Calculated properties

beta-Si<sub>3</sub>N<sub>4</sub> (P6<sub>3</sub>/m, No. 176), Si vacancy (V<sub>Si</sub>), charge 0, spin 1, about Cs symmetry, nucleus: N with 1 N at 1.50 Å and 2 Si at 1.73 to 1.77 Å, part of the defect, 3.86 Å from the atom with the most spin by r2SCAN on HSE06 geometries -> ¹⁴N nuclear quadrupole coupling constant 6.98 MHz, integrated spin magnetization in the atom's Voronoi volume -0.001 electrons
bare Ir(111) surface, C atom (in C4CrO4; bonded to O and Cr, and to Ir of the surface) of reacted Cr(CO)6 (split into C4CrO4 (on Ir) and 2 × CO (on Ir)), coverage 0.98 per nm² by r2SCAN+rVV10 (remark: other products may be lower) -> C–O bond length 1.17 Å, C–Cr bond length 2.00 Å, C(adsorbate)-Ir(surface) bond distance 2.06 Å, vertical offset Δz from the highest non-H atom of the pre-adsorption surface 2.2 Å
cubic PtAl<sub>2</sub> (Fm-3m, No. 225), substitutional N (N_Pt) in the off-centre configuration by r2SCAN -> Ω<sub>rel</sub> (supercell size: 192 sites) -4.6 Å3, nearest defect atom–Al distance 1.99 Å, off-centre displacement of the N defect atom from its site 0.95 Å, Bader charge on the N point-defect atom -2.46 e
Fe(NO)<sub>2</sub>⁺ + CO + 2e⁻ channel in electron ionization of gas-phase Fe(CO)(NO)<sub>2</sub> by ωB97M-V//ωB97X-D3(BJ) (remark: not checked against measurements; spin-contaminated) -> thermochemical threshold at 0 K 8.88 eV
gaseous Y(MeCp), name: (methylcyclopentadienyl)yttrium by B2GP-PLYP-D3(BJ)//ωB97X-D3(BJ) (remark: not checked against measurements; spin-contaminated) -> VDE (anion) 0.26 eV
(101) surface of α-cristobalite SiO<sub>2</sub> with a single-silanol density of 4.9 nm⁻², Al atom (in C4H10AlO4; bonded to O and C, and to 2 O of the surface) of the adsorbed product of the step O-AlMe(OiPr)* + O3 → O-AlMe(OCMe2-OOOH)* (earlier: AlMe2(OiPr) monomer binds at O-H and loses Me as CH4), coverage 0.61 per nm² by HSE06 ΔSCF on r2SCAN+rVV10 geometries (remark: its lab check passed, but had no case like this; its calibration, in a metal, may not carry over; the product may have lower forms) -> Al 2p3/2 binding energy (referenced to the vacuum level of the adsorbate-free surface, calibrated to one measured line) 79.53 eV
Nb2N (P-31m), dissolved Cu, rich limits set by the pure elements or spontaneous vacancies, ignoring other compounds by RPBE on r2SCAN geometries (remark: not checked against measurements) -> equilibrium activation energy for diffusion by the interstitial mechanism, relative to its most stable site (Nb-rich limit) 2.99 eV, equilibrium activation energy for diffusion by the interstitial mechanism, relative to its most stable site (N-rich limit) 4.21 eV
gas-phase unimolecular decomposition of the RuH(CO) cation to Ru(CO) + H⁺ by ωB97M-V//ωB97X-D3(BJ) (remark: not checked against measurements) -> energy change on dissociation at 0 K 8.37 eV
reaction Ru(dmbd)(CO)3* → Ru(CH3C(CH)C(CH2)CH3)(CO)3* + H* on Ru(0001) precovered with 7.5 O per nm², 1.59 nm² cell, dmbd: 2,3-dimethylbutadiene by harmonic transition-state theory on r2SCAN+rVV10//rev-vdW-DF2 (remark: the same calculation in rev-vdW-DF2 missed its lab check on clean surfaces' barriers; may be too fast, as any rise to the separated fragments isn't counted) -> log10(reaction probability per collision from the gas) at 300 °C, site blocking by the layer ignored 0.0
solution equilibrium [Si(C<sub>2</sub>O<sub>4</sub>)(OH)<sub>4</sub>]^2- + C<sub>2</sub>H<sub>2</sub>O<sub>4</sub> <=> [Si(C<sub>2</sub>O<sub>4</sub>)<sub>2</sub>(OH)<sub>2</sub>]^2- + 2 H<sub>2</sub>O with water as the solvent, ligand, in any protonation state: oxalate by r2SCAN-D4/SMD//B3LYP-D4 with 12 explicit outer waters (remark: not checked against measurements, and ωB97M-V/SMD's mean absolute error on binding constants is 1.8 log units) -> log K at 25 °C 10.3
gaseous RuO3(OSi(OSiH3)3)(OH) by ωB97X-D3(BJ) (remark: a species has a lower, rearranged form) -> permanent electric dipole moment (μ) 0.40 D
reaction of the OH⁻ anion with Ga(OH)<sub>2</sub>(H<sub>2</sub>O)–SbH<sub>2</sub> (model compound for GaSb) that cleaves the Ga–Sb linkage in water, 3 further explicit waters, etchant at 1 mol/L, hydrolysis by ωB97M-V/C-PCM//B3LYP-D4 (remark: this method missed its lab check; the change with temperature is unreliable; the metal has fewer neighbors than in many solids, so may react far more easily than its film; the metal may hold too few waters; ωB97M-V's barriers on metals are below measured ones) -> log10 of the reaction rate per bond in 1/s from the Eyring equation at 80 °C with 1 M etchant 1.8
orthorhombic Si<sub>2</sub>ON<sub>2</sub> (Cmc2<sub>1</sub>, No. 36), substitutional Hf on the Si site (Hf<sub>Si</sub>) by DD-RSH-CAM -> nearest-neighbour Hf–O distance, charge state -3 2.06 Å, off-centre displacement of the Hf atom at charge -3 0.53 Å
isolated Rh adatom on Rh(111) biaxially stretched by 1.5% by r2SCAN+rVV10 (remark: not checked against measurements; functionals disagree on its spin; the slab's magnetism may be an artefact) -> hopping barrier along the easiest diffusion direction 0.181 eV
interstitial H atom close to the interface of amorphous HfO<sub>2</sub> with single-layer WSe<sub>2</sub>, 0.4 Å into the monolayer WSe2 from interface 1, bonded to 1 O at charge +1, bonded to 1 Hf at charge -1 by TASK (remark: one site in one model; one charge is only metastable; its depth differs with its charge; the same calculation in HSE06 missed its lab check) -> Fermi level at the +1/0 charge-state crossover, relative to the monolayer WSe<sub>2</sub> VBM 2.67 eV, Fermi level at the 0/-1 charge-state crossover, relative to the monolayer WSe<sub>2</sub> VBM -0.38 eV
isolated Sr⁰–Bi⁰ atom pair, lowest electronic state found, relative to the separate atoms by scalar-relativistic r2SCAN (remark: not checked against measurements; lacks spin-orbit coupling, which matters here) -> energy relative to the separated atoms at R = 1.8 Å 15.24 eV, energy relative to the separated atoms at R = 2 Å 7.076 eV, energy relative to the separated atoms at R = 2.2 Å 2.863 eV, energy relative to the separated atoms at R = 2.4 Å 0.802 eV, energy relative to the separated atoms at R = 2.6 Å -0.318 eV, energy relative to the separated atoms at R = 2.8 Å -0.922 eV
dissociative attachment process e + MnI<sub>2</sub> → I⁻ + MnI in the gas phase by ωB97M-V//ωB97X-D3(BJ) (remark: not checked against measurements) -> thermochemical threshold at 0 K 0.34 eV
gaseous Ir(SiH2Cl)(CO)3 by ωB97X-D3(BJ) -> permanent electric dipole moment (μ) 2.73 D
gaseous Mg(OH)(OMe), name: hydroxo(methoxo)magnesium by ωB97X-D3(BJ) -> ZPE correction 1.454 eV, lowest harmonic vibrational frequency 76 cm^-1, max. harmonic vib. freq. 4082 cm^-1
Bi-doped SiGe (F-43m, 6.25% of Ge sites substituted, 1.5×10²¹ cm⁻³), ordered alloy, periodic array of neutral dopants, at the undoped r2SCAN lattice, no spin-orbit coupling by TASK on r2SCAN geometries (remark: not checked against measurements) -> calculated forbidden energy gap of the dopant-free host 1.105 eV
a-SiO<sub>2</sub> (1 OH per 6 Si, Si<sub>36</sub>O<sub>75</sub>H<sub>6</sub> supercell), reaction Si-OH + NH3 → Si-NH2 + H2O of one molecule with one Si-OH bond, at one 1.61 Å bond picked as typical, with the attacked Si bonded to 4 O, and the leaving O to 1 H and 1 Si at an angle of 119° to the bond by transition-state theory on r2SCAN+rVV10 (remark: not checked against measurements; the glass is a bond-switching model; may be several orders of magnitude too high; no tunnelling or back reaction) -> log10(k/s⁻¹) at 25 °C, with the molecule already next to the bond -14.3, log10 of the number of reactions per bond per second at 25 °C when equilibrated with the gas at 1 bar -16.8
Si dangling bond back-bonded to three C atoms near the interface of SiO<sub>2</sub> on the polar faces of 4H-SiC (model 3), 0.6 Å into the 4H-SiC from interface 1, the Si face, (0001), of 4H-SiC against SiO2, total charge +1, reaction: Si-H → bare Si + H in a nearby bond by HSE06 (remark: one path at one site in one model; the bonds that change differ from those named; this method missed its lab check) -> reverse reaction barrier 0.98 eV
amorphous Ga-Zn oxide (Ga:Zn = 1:2), Zn atom (bonded to 4 O at 1.89 to 2.16 Å), defect-free, quenched sample 1 by HSE06 on r2SCAN geometries (remark: such values missed their lab check; a learned potential made the glass) -> ⁶⁷Zn quadrupolar coupling constant C_Q -17.0 MHz
bare Cu(111), C atom (bonded to 2 C and N) of intact adsorbed aniline, coverage 1.14 per nm² by r2SCAN ΔSCF on r2SCAN+rVV10 geometries (remark: not checked against measurements) -> core-level C 1s binding-energy shift (relative to C bonded to N and 2 C in gaseous aniline, after adding the adsorbate-free surface's work function) -0.68 eV, initial-state part of the C 1s shift (relative to C bonded to N and 2 C in gaseous aniline, after adding the adsorbate-free surface's work function) 1.99 eV, final-state (screening) part of the C 1s shift (relative to C bonded to N and 2 C in gaseous aniline, after adding the adsorbate-free surface's work function) -2.67 eV
polar o-phase (Pca21) Hf<sub>0.5</sub>Zr<sub>0.5</sub>O<sub>2</sub> (001) film with 8 layers of metal ions and vacuum on both sides, polar axis c, Hf and Zr in alternate planes, with 2 H2O taken up on each face and 1 × (H⁺ taken off on the positive face and H⁺ added on the negative face) per 26 Å² cell by PBEsol on r2SCAN+rVV10 geometries (remark: not checked against measurements; rough, as the bare film leaves this phase) -> reaction energy per cell of the bare film taking up H<sub>2</sub>O (negative when exothermic) -6.343 eV
wurtzite AlN (P63mc), interstitial C, net spin 0 μB at charge +4 and 1 μB at charge +3 by r2SCAN (remark: one charge is never the lowest (negative U); the same atoms are lower as another defect; an unsure charge correction; this method missed its lab check) -> (4+/3+) level relative to the valence band maximum 0.55 eV, (4+/3+) level's depth below the conduction band minimum 4.35 eV
pristine Mo(110), full inhibitor layer of thiophene (bound by thiophene → C4H4S*), 1.54 nm² cell, 2.6 molecules per nm² by r2SCAN+rVV10 (remark: a denser layer of further products may form) -> largest gap diameter with the least tightly bound molecule missing 5.4 Å, van der Waals surface coverage 0.85, diameter of the largest opening between the molecules 1.5 Å, average elevation of the molecules' outermost atoms above the surface 3.0 Å
interstitial H near the interface of amorphous HfO2 on amorphous SiO2, 2.3 Å into the amorphous SiO2 from interface 2, bonded to 1 O at charge +1, bonded to 1 Si at charge -1 by r2SCAN (remark: one site in one model; includes a wider rearrangement of the stack; the H stays a proton, with its electrons on the stack's own atoms; not converged with the cell's size; its depth differs with its charge; the same calculation in HSE06 missed its lab check) -> U_eff = E(q+1) + E(q−1) − 2E(q) at q = 0 -2.88 eV
diamond cubic Si (Fd-3m), B on Si's site next to interstitial Co, charge 0, spin 1, about C3v symmetry, nucleus: Si with 4 Si at 2.35 to 2.37 Å, 4.4 Å from the atom with the most spin, mean of 6 alike by DD-PBE0 on HSE06 geometries (remark: the isotropic part lacks core polarization) -> ²⁹Si Fermi contact term -4.49 MHz, ²⁹Si anisotropic HFCC A<sub>aniso</sub> (A∥ = A<sub>iso</sub> + 2A_aniso) -0.70 MHz
gas-phase GeH<sub>3</sub> fragmenting into GeH<sub>2</sub> and atomic hydrogen by CCSD(T)//ωB97X-D3(BJ) (remark: not checked against measurements) -> 0 K bond dissociation energy 2.44 eV
gas-phase MoCl<sub>3</sub>Br<sub>2</sub> fragmenting into MoCl<sub>2</sub>Br<sub>2</sub> and atomic chlorine by B2GP-PLYP-D3(BJ)//ωB97X-D3(BJ) (remark: not checked against measurements) -> 0 K bond dissociation energy 2.04 eV
rhombohedral CsGa<sub>7</sub> (R-3m, No. 166), r2SCAN structure by HSE06 + Boltzmann transport with a constant mean free path (remark: the same calculation in r2SCAN missed its lab check; a component's sign depends on the scattering that is assumed; so anisotropic that a polycrystal's value can lie far from the mean) -> ordinary R<sub>H</sub> at 295 K (H ∥ a, low-field limit, negative if electron-like) -75.9 ×10⁻¹⁰ m³/C, ordinary Hall resistivity per unit field ρ<sub>H</sub>/B at 295 K for weak B along c (negative for electron-like conduction) -19.1 ×10⁻¹⁰ m³/C, orientationally averaged weak-field ordinary Hall coefficient at 295 K -57.0 ×10⁻¹⁰ m³/C